Q: What does DFT-HSE06 give for Al migration by the interstitial mechanism in HfO2 in P21/c (monoclinic, charge +3)?
A: The migration energy in the (1 0 0) plane is 2.49 eV.

Task: estimate the DFT-HSE06 result for Fe migration by the interstitial mechanism in BN (hexagonal, charge 0, unpaired electrons: 2) (remark: this method missed its lab check).
Answer: diffusion barrier in the (0 0 1) plane 0.77 eV

Task: estimate the r2SCAN on a learned potential's paths result for Ag vacancy migration in Ag4BaSr2 in Immm (path: the easiest).
Answer: activation energy for migration 0.54 eV

Q: What does r2SCAN+rVV10 on a learned potential's paths give for Cd interstitial migration in As4CdGa2Sn in I-42m (ion charge: 2, path: the easiest)?
A: The activation energy for migration is 0.44 eV.

Task: estimate the DFT-HSE06 result for Co interstitial migration in monoclinic zirconia (+3 charge state, unpaired electrons: 2) (remark: If the spin changes on the way, to 4 unpaired electrons, the barrier in r2SCAN could be as low as 2.93 eV; this method missed its lab check).
Answer: diffusion barrier in the (1 0 0) plane 2.81 eV

Task: estimate the DFT-r2SCAN result for Co migration by the interstitial mechanism in BAs in F-43m (zinc-blende, charge 0, unpaired electrons: 1).
Answer: ΔE_m for 3D migration 1.44 eV

Q: What does RPA+ on HSE06's orbitals give for Cl interstitial migration in 4H-silicon carbide (+1 charge state) (remark: this method missed its lab check)?
A: The diffusion barrier in the (0 0 1) plane is 2.06 eV.

Task: estimate the DFT-r2SCAN result for As interstitial migration in ZnSe (zinc selenide) (-1 charge state) (remark: In r2SCAN, at the highest saddle, a mostly filled level lies 0.18 eV above the host's conduction edge, so with that method's gap the defect may not hold this charge there; this method missed its lab check).
Answer: ΔE_m for three-dimensional migration 0.76 eV

Q: What does DFT-HSE06 give for N interstitial migration in fluorite-type calcium fluoride (+1 charge state, unpaired electrons: 2) (remark: this method missed its lab check)?
A: The ΔE_m for three-dimensional migration is 0.91 eV.

Task: estimate the DFT-r2SCAN result for Be interstitial migration in GaAs (gallium arsenide) (+2 charge state).
Answer: ΔE_m for three-dimensional migration 0.73 eV

Task: estimate the RPA+ on HSE06's orbitals result for Ge interstitial migration in corundum alumina (neutral) (remark: this method missed its lab check).
Answer: diffusion barrier in the (0 0 1) plane 2.05 eV

Task: estimate the DFT-HSE06 result for Ca interstitial migration in GaN (gallium nitride) (+2 charge state).
Answer: migration energy in the (0 0 1) plane 1.29 eV